homogeneous gas reaction BBr₃ + GeH₂ → BBr₂GeH₂Br (bond insertion) | ωB97X-D3(BJ) | Hirshfeld charge on the B in the product: 0.03 e | Hirshfeld charge on the Ge in the product: 0.23 e